Computed values

Calculations on KNaCuS$_2$ (Cmc2$_1$) with PET-OMAD-S (machine-learned potential) yield a Hill shear modulus of 17.34 GPa, an E$_{VRH}$ of 44.81 GPa, a largest normal-mode wavenumber at the simulation cell's Brillouin-zone center of 305.3 cm⁻¹, a ν$_{VRH}$ of 0.292, a longitudinal sound velocity v$_l$ (polycrystalline) of 4.486 km/s and a S-wave velocity of the polycrystalline material of 2.431 km/s. Calculations on Ti$_3$Zn$_2$N (P4$_1$32) with PET-MAD-S 1.6 (machine-learned potential) yield a Hill shear modulus of 100.7 GPa, an E$_{VRH}$ of 248.4 GPa, a C$_{11}$ of 282.1 GPa, a C$_{12}$ of 92.24 GPa, a C$_{44}$ of 104.7 GPa and a ν$_{VRH}$ of 0.234.